DFT results

LuScTa2O8 (P2), neutral Sc-on-Ta antisite (site 2 of 2), 24-atom cell, from the pure elements by DFT-PBE (remark: doubtful: it includes the strain energy of another functional's geometry) -> E_form 4.41 eV
LaB12 (Fm-3m), (001) surface, 11.4 Å film by DFT-r2SCAN -> DOS within ~0.2 eV of EF 0.207 states/eV per atom
Ca4Ti2SiGeO12 (I4/mmm) by rigid-ion Morse (force field) (remark: doubtful: the cell and its end members may not have kept one structure) -> energy of mixing ΔE_mix (reference states: Ca2TiSiO6 and Ca2TiGeO6, both in space group P4/mmm) 1.591 meV/atom
MgTa2O6(010) surface (Pmn21), 11.0 Å thick film by DFT-PBEsol -> CBM depth below vacuum 3.64 eV
MgZn3O4 (P3m1), neutral O vacancy (V(O)) (site 2 of 4), vs. pure elements, 32 atoms/cell by PBE+D3 -> E_form 4.67 eV
Hf, (11-20) thin film, about 10 Å thick, with scandium in place of the outermost hafnium by DFT-PBE -> average distance from each atom to its closest neighbor 3.041 Å, separation of the outermost nuclei along the surface normal 8.001 Å, dNN between a substituted site and the rest of the film 3.022 Å
TaWS2Se2 (P3m1), neutral W-on-Ta antisite, 24-atom cell by DFT-PBE -> DOS within ~0.4 eV of EF 0.290 states/eV per atom
Ge4SSeTe2 (Pm), two-dimensional crystal, thickness 1 layer by HSE06@PBE -> computed VBM–CBM gap 1.16 eV
HfNiSi2(100) surface (Pmn21), 5.7 Å thick film by DFT-PBE -> electron work function 4.35 eV
PtS2 (P-3m1), two-dimensional crystal, 3 ML by DFT-HSE06 -> CBM depth below vacuum 4.76 eV
Ba2ZrSnO6 (P4/mmm), In at the Ba position (In(Ba)), dopant: In, 12.5% by DFT (LDA) (remark: doubtful) -> maximum atom-resolved spin moment 0.390 μ_B
SnSi2 (I41/amd) by DFT (LDA) -> formation enthalpy 0.21 eV atom⁻¹